First-principles data

[r²SCAN+U] AgCaCoF6 (Cc, no. 9): minimum cobalt–fluorine bond distance d_min = 1.92 Å, minimum calcium–fluorine bond distance d_min = 2.25 Å, minimum silver–fluorine bond distance d_min = 2.41 Å
[r²SCAN+rVV10] AsPSr3 (C2/c, no. 15): minimum strontium–phosphorus bond distance d_min = 2.97 Å, minimum strontium–arsenic bond distance d_min = 3.04 Å